DFT results

crystal; space group; system; method; result
ordered Cs0.25Rb0.25Li0.5I; Imm2, No. 44; -2% isotropic strain within the (100) plane; rSCAN; computed smallest direct gap 4.205 eV
MoPt2Cu; P4/mmm, No. 123; -; SevenNet-l3i5 (machine-learned potential); "shear modulus (Hill average) 73.92 GPa; Young's modulus (Hill average) 196.2 GPa; elastic constant C11 369.2 GPa; elastic constant C12 84.39 GPa; elastic constant C13 132.6 GPa; elastic constant C33 273.2 GPa"